Computed values

Q: What does optB88-vdW//rev-vdW-DF2 give for Ir(CH₂CHCCH₂) adsorbed on the Ir(211) surface (remark: the same calculation in rev-vdW-DF2 missed its lab check)?
A: The ΔEf (vs. Ir(s), CH₄(g), H₂(g)) is 2.91 eV.

Q: What does r2SCAN meta-GGA give for oxygen interstitial (O_i) in a-In-Ga-Zn-O with In:Ga:Zn = 2:1:1 (peroxide dumbbell when relaxed at charge 0, O–Ga 2.05 Å and O–In 2.49/2.60 Å at one end, O–In 2.15/2.21 Å at the other, εF at CBM, vs. ½O₂) (remark: a learned potential made the glass; not checked against measurements, and a related check on crystals missed; one site in one model; includes a lasting rearrangement of the glass)?
A: The defect formation energy, q = 0 is 0.64 eV.

Q: What does rev-vdW-DF2 give for cyclo[CH2CHCHCHCHCH] adsorbed on Rh(111) precovered with 7.9 CO per nm² (slab area 1.01 × 10⁻¹⁴ cm² per cell) (remark: this method missed its lab check on clean surfaces)?
A: The ΔEf [CH₄(g)/H₂(g) reference] is 4.83 eV and the ΔE_ads relative to the clean surface (positive = weaker adsorption) is 0.78 eV.

Task: estimate the DD-PBE0 result for amorphous InGaZnO₄ containing an O_i defect (at a site where it rests at charge 0 as a peroxide ion, with O bonded to Zn at 2.05 Å, Ga at 2.07 Å, and O bonded to Ga at 1.95 Å, Zn at 2.10 Å, In at 2.28 Å, Fermi level at the conduction band minimum, against ½O2) (remark: a learned potential made the glass; not checked against measurements, and a related check on crystals missed; a single hole may be bound too weakly; one site in one model).
Answer: defect formation energy, q = -1 -0.40 eV

Task: estimate the rev-vdW-DF2 result for (CH₃)₃CNH adsorbed on the Si-terminated Mo₃Si(110) surface (remark: this method missed its lab check).
Answer: formation energy relative to CH₄(g), NH₃(g) and H₂(g) 1.53 eV

Task: estimate the rev-vdW-DF2 result for Si-terminated IrSi(011) slab (axes b < a < c) carrying adsorbed NH (remark: this method missed its lab check).
Answer: ΔEf [NH₃(g)/H₂(g) reference] 0.50 eV

Task: estimate the RPBE//rev-vdW-DF2 result for Al(iPr-amd) adsorbed on Al/Co-terminated CoAl(110) (iPr-amd: N,N'-diisopropylacetamidinate) (remark: the same calculation in rev-vdW-DF2 missed its lab check).
Answer: ΔE_form (ref. Al(s), CH₄(g), NH₃(g), H₂(g)) 6.50 eV

Task: estimate the DD-PBE0 result for an interstitial O2 molecule in amorphous In-Ga-Zn oxide (In:Ga:Zn = 5:1:6) (at a site beside a void where it rests at charge 0 as a triplet O2 molecule, with O bonded to In at 2.64 Å, and O bonded to Zn at 2.29 Å, Zn at 2.38 Å, Fermi level at the conduction band minimum, against O2 gas) (remark: a learned potential made the glass; not checked against measurements, and a related check on crystals missed; without dispersion; one site in one model; includes a lasting rearrangement of the glass).
Answer: defect formation energy, q = -1 0.40 eV and defect formation energy, q = -2 -0.76 eV

Task: estimate the HISS result for an O vacancy near the interface of orthorhombic Hf0.5Zr0.5O2(100) on amorphous SiO2 (0.3 Å into the orthorhombic Hf0.5Zr0.5O2 from interface 2, at a site bonded to 1 Hf + 1 Si + 1 Zr, Fermi level at the VBM of orthorhombic Hf0.5Zr0.5O2, against O2 molecules) (remark: one site in one model; the defect moves or rebonds away from this site; not checked against measurements).
Answer: formation energy (q = +2) -2.99 eV and formation energy (q = +1) 2.10 eV

Q: What does DD-PBE0 give for interstitial molecular O₂ in amorphous indium gallium oxide (In:Ga = 1:2) (at the edge of a void, where it stays an S = 1 O₂ molecule at net charge 0, neither O attached to a metal, electron chemical potential at the CBM, O₂ gas reservoir) (remark: a learned potential made the glass; not checked against measurements, and a related check on crystals missed; without dispersion; one site in one model)?
A: The defect formation energy, q = 0 is 1.43 eV and the defect formation energy, q = -1 is -0.14 eV.

Task: estimate the RPBE//rev-vdW-DF2 result for Si-terminated PtSi(011) slab (axes b < a < c) carrying adsorbed CH₂CCHCHCHCHCC (remark: the same calculation in rev-vdW-DF2 missed its lab check).
Answer: ΔEf [CH₄(g)/H₂(g) reference] 11.46 eV

Task: estimate the HISS result for an interstitial N₂ molecule in amorphous In-Ga-Zn oxide (In:Ga:Zn = 2:3:1) (site next to a void, relaxing at q = 0 to an N₂ molecule with no N–metal bonds, Fermi level at the CBM, referenced to gas-phase N₂) (remark: a learned potential made the glass; not checked against measurements; without dispersion; one site in one model).
Answer: defect formation energy, q = 0 1.37 eV

Task: estimate the rev-vdW-DF2 result for SiH₂OC(CH₃)(CHC(CH₃)(O))(ads) on Mo(321) (remark: this method missed its lab check).
Answer: formation energy (gas-phase reference states: CH₄, H₂O, SiH₄, H₂) 0.32 eV

Q: What does r²SCAN+rVV10//rev-vdW-DF2 give for adsorbed Ta(NH₂)(HI)I₃ on ε-TaN(101̄1) (N termination) (remark: the same calculation in rev-vdW-DF2 missed its lab check; some starts fell apart, so it may be short-lived)?
A: The ΔE_form (ref. Ta(s), HI(g), NH₃(g), H₂(g)) is -8.12 eV.

Task: estimate the r2SCAN meta-GGA result for interstitial H near the interface of SiO2 on Si(001) under 1.5% biaxial compression (5.7 Å into the amorphous SiO2 from interface 1, bonded to 1 O at charge +1, bonded to 1 Si at charge -1, Fermi level at the VBM of Si, against H2 molecules) (remark: one site in one model; not checked against measurements).
Answer: formation energy (q = +1) 1.22 eV, formation energy (q = 0) 2.39 eV and formation energy (q = -1) 2.36 eV

Task: estimate the HISS result for an O vacancy near the interface of amorphous HfO2 on amorphous InGaZn4O7 (0.2 Å into the amorphous HfO2 from interface 1, at a site bonded to 2 Hf + 1 Zn, Fermi level at the VBM of amorphous InGaZn4O7, against O2 molecules) (remark: one site in one model; not checked against measurements).
Answer: formation energy (q = 0) 6.20 eV